SiO2 on Si(110), Si atom (bonded to 4 Si at 2.35 to 2.36 Å; 2.5 Å from the defect's centre; 8.4 Å into the Si from the interface) at interstitial H (charge -1; 8.2 Å into the Si from the interface) in a stack; PBEsol ΔSCF on HSE06 geometries (remark: atoms' shifts narrowly missed their lab check; one small model of the interface; the frozen core made Si's shifts 12% too large in test molecules); ΔBE (Si 2p, same atom, with defect minus without): -0.32 eV; initial-state part of the defect-induced Si 2p BE shift (same atom, with vs. without the defect): -0.32 eV; final-state term of ΔEB(Si 2p) relative to the same atom in the defect-free model: 0.00 eV